First-principles data

At the r2SCAN+rVV10 level, the Pt(111)/Pca2_1-Hf0.5Zr0.5O2(111)/Pt(111) junction in short circuit (6 cation planes thick, ordered alloy, fcc Pt strained to fit the film, abrupt single-domain model, polarization counted from cubic fluorite, with 1/2 N added for each outermost cation at its top interface, polarized toward the top interface, at the interface that the polarization points toward) (remark: not checked against measurements; an electrode reconstructed) shows an areal density of Hf(film)–Pt(electrode) contacts of 4.4 per nm², a smallest interatomic separation between film-side Hf and electrode-side Pt of 3.46 Å, an average Hf(film)–Pt(electrode) bond length of 3.53 Å, an areal density of Zr(film)–Pt(electrode) contacts of 8.8 per nm², a smallest interatomic separation between film-side Zr and electrode-side Pt of 3.53 Å and an average Zr(film)–Pt(electrode) bond length of 3.60 Å.